Crystal  Space group  Case  Functional  Remark  Result
RuO2  P42/mnm  rutile-type structure, in shear on (110) along [001], other stresses relaxed  r2SCAN meta-GGA  run without spin, though a magnetic state lies lower at the highest stress  true shear stress at a shear strain of 1.4% 1.72 GPa; true shear stress at a shear strain of 3.5% 4.31 GPa; true shear stress at a shear strain of 7% 8.58 GPa; true shear stress at a shear strain of 10.5% 12.8 GPa; true shear stress at a shear strain of 14% 16.9 GPa; true shear stress at a shear strain of 17.5% 20.8 GPa
AuAl2  Fm-3m  fluorite-type structure, in shear on (111) along [11-2], other stresses relaxed  r2SCAN meta-GGA  past the first instability in r2SCAN  true shear stress at a shear strain of 21% 9.66 GPa; true shear stress at a shear strain of 24.5% 9.91 GPa; true shear stress at a shear strain of 28% 9.71 GPa; true shear stress at a shear strain of 31.5% 8.41 GPa
Si  Fd-3m  ordered alloy with Te on 1 of 16 Si sites, neutral Si15Te cell of symmetry R3m, in shear on (111) along [11-2], other stresses relaxed  DFT (PBEsol)  the structure may change to another form before the highest stress; the cell distorts with no load, and only one orientation of that was followed; a metastable form, as the cell has a lower one with no load  true shear stress at a shear strain of 10.9% 2.06 GPa; true shear stress at a shear strain of 14.4% 2.56 GPa; true shear stress at a shear strain of 17.9% 2.98 GPa; true shear stress at a shear strain of 21.4% 3.46 GPa; true shear stress at a shear strain of 24.9% 4.01 GPa; true shear stress at a shear strain of 28.4% 4.50 GPa
SiC  F-43m  in shear on (110) along [001], other stresses relaxed  r2SCAN meta-GGA  -  true shear stress at a shear strain of 21% 50.3 GPa; true shear stress at a shear strain of 24.5% 55.0 GPa; true shear stress at a shear strain of 25.7% 55.1 GPa; true shear stress at a shear strain of 26.2% 55.1 GPa; true shear stress at a shear strain of 27.1% 54.5 GPa; true shear stress at a shear strain of 28% 51.6 GPa
WSe2  P63/mmc  2H polytype, in shear on (0001) along [1-100], other stresses relaxed  rev-vdW-DF2  -  true shear stress at a shear strain of 1.4% 0.19 GPa; true shear stress at a shear strain of 3.5% 0.42 GPa; true shear stress at a shear strain of 4.4% 0.47 GPa; true shear stress at a shear strain of 5.2% 0.50 GPa; true shear stress at a shear strain of 6.1% 0.49 GPa; true shear stress at a shear strain of 7% 0.42 GPa
Al3Sc  Pm-3m  L12 structure, under a constant hydrostatic pressure of 8 GPa, in shear on (111) along [11-2], other stresses relaxed, stress and strain counted from the hydrostatic state  RPBE  -  true shear stress at a shear strain of 1.4% 1.22 GPa; true shear stress at a shear strain of 3.5% 2.94 GPa; true shear stress at a shear strain of 7% 5.30 GPa; true shear stress at a shear strain of 10.5% 6.84 GPa; true shear stress at a shear strain of 14% 7.38 GPa; true shear stress at a shear strain of 17.5% 7.65 GPa
P  Cmce  black-phosphorus-type structure, axes a < c < b, in shear on (010) along [101], other stresses relaxed  optB88-vdW  -  true shear stress at a shear strain of 14.9% 0.56 GPa; true shear stress at a shear strain of 15.8% 0.54 GPa; true shear stress at a shear strain of 17.5% 0.47 GPa
RuSi  Pm-3m  in shear on (110) along [1-11], other stresses relaxed  RPBE  -  true shear stress at a shear strain of 1.4% 1.58 GPa; true shear stress at a shear strain of 3.5% 4.05 GPa; true shear stress at a shear strain of 7% 8.29 GPa; true shear stress at a shear strain of 10.5% 12.1 GPa
AuSn  P63/mmc  NiAs-type structure, in shear on (10-10) along [-12-10], other stresses relaxed  RPBE  -  true shear stress at a shear strain of 21% 1.81 GPa
InP  F-43m  ordered Mg-for-In substitution (1 per 8 In sites), neutral In7MgP8 cell of symmetry F-43m, in shear on (111) along [11-2], other stresses relaxed  RPBE  -  true shear stress at a shear strain of 1.4% 0.24 GPa; true shear stress at a shear strain of 3.5% 0.60 GPa; true shear stress at a shear strain of 7% 1.17 GPa; true shear stress at a shear strain of 10.5% 1.70 GPa; true shear stress at a shear strain of 14% 2.17 GPa; true shear stress at a shear strain of 17.5% 2.58 GPa
NbN  Fm-3m  in shear on (111) along [1-10], other stresses relaxed  r2SCAN meta-GGA  in r2SCAN the structure is unstable, or nearly so, even before it's strained  true shear stress at a shear strain of 1.4% 1.88 GPa; true shear stress at a shear strain of 3.5% 5.03 GPa; true shear stress at a shear strain of 7% 9.83 GPa; true shear stress at a shear strain of 8.8% 11.7 GPa; true shear stress at a shear strain of 9.6% 12.1 GPa; true shear stress at a shear strain of 10.5% 11.7 GPa
MoSi2  P6222  C40 structure, in shear on (11-21) along [1-100], other stresses relaxed  DFT (PBEsol)  treated as a metal, though r2SCAN gives it a small gap  true shear stress at a shear strain of 1.4% 2.44 GPa; true shear stress at a shear strain of 3.5% 6.06 GPa; true shear stress at a shear strain of 7% 11.7 GPa; true shear stress at a shear strain of 10.5% 16.6 GPa; true shear stress at a shear strain of 14% 20.4 GPa; true shear stress at a shear strain of 17.5% 22.9 GPa
CdTe  F-43m  in shear on (110) along [1-10], other stresses relaxed  DFT (PBEsol)  -  true shear stress at a shear strain of 1.4% 0.12 GPa; true shear stress at a shear strain of 3.5% 0.30 GPa; true shear stress at a shear strain of 7% 0.59 GPa; true shear stress at a shear strain of 10.5% 0.86 GPa; true shear stress at a shear strain of 14% 1.10 GPa; true shear stress at a shear strain of 17.5% 1.32 GPa
MoP  P-6m2  WC-type structure, in shear on (0001) along [1-100], other stresses relaxed  RPBE  -  true shear stress at a shear strain of 1.4% 2.25 GPa; true shear stress at a shear strain of 3.5% 5.56 GPa; true shear stress at a shear strain of 7% 10.8 GPa; true shear stress at a shear strain of 10.5% 15.2 GPa; true shear stress at a shear strain of 14% 18.4 GPa; true shear stress at a shear strain of 17.5% 19.8 GPa
BeO  P63mc  wurtzite structure, in shear on (0001) along [1-100], other stresses relaxed  RPBE  -  true shear stress at a shear strain of 21% 22.2 GPa; true shear stress at a shear strain of 24.5% 23.9 GPa; true shear stress at a shear strain of 28% 24.9 GPa; true shear stress at a shear strain of 29.1% 25.1 GPa; true shear stress at a shear strain of 29.8% 25.1 GPa; true shear stress at a shear strain of 30.6% 24.7 GPa
W5Si3  I4/mcm  W5Si3-type structure, in shear on (110) along [001], other stresses relaxed  DFT (PBEsol)  -  true shear stress at a shear strain of 1.4% 1.54 GPa; true shear stress at a shear strain of 3.5% 3.84 GPa; true shear stress at a shear strain of 7% 7.47 GPa; true shear stress at a shear strain of 10.5% 10.6 GPa; true shear stress at a shear strain of 14% 12.9 GPa; true shear stress at a shear strain of 17.5% 13.6 GPa